Q: What does rev-vdW-DF2 give for the heterogeneous reaction Rh(CH<sub>2</sub>CHCH<sub>2</sub>)(CO)<sub>2</sub>(gas) + 4 O<sub>2</sub>(gas) → Rh(solid) + 5 CO<sub>2</sub>(gas) + 5/2 H<sub>2</sub>(gas) (remark: this method missed its lab check, putting depositions too far uphill)?
A: The ΔE<sub>rxn</sub> (electronic) is -17.16 eV, the Δ<sub>r</sub>G at 200 °C, p<sub>i</sub> = 1 bar for every gas is -18.48 eV, the Δ<sub>r</sub>G at 300 °C, p<sub>i</sub> = 1 bar for every gas is -18.69 eV and the Δ<sub>r</sub>G at 400 °C, p<sub>i</sub> = 1 bar for every gas is -18.91 eV.

Q: What does optB88-vdW//rev-vdW-DF2 give for the reaction Ru(cod)(CO)3(g) + 8 (CH3)2NNH2(g) → Ru(s) + 8 CH3NCH2(g) + 8 HCN(g) + 3 CO(g) + 14 H2(g) (cod: 1,5-cyclooctadiene) (remark: this method missed its lab check, putting depositions too far uphill)?
A: The ΔE<sub>rxn</sub> (electronic) is 16.50 eV, the Δ<sub>r</sub>G at 200 °C, p<sub>i</sub> = 1 bar for every gas is -4.52 eV, the Δ<sub>r</sub>G at 300 °C, p<sub>i</sub> = 1 bar for every gas is -8.02 eV and the Δ<sub>r</sub>G at 400 °C, p<sub>i</sub> = 1 bar for every gas is -11.55 eV.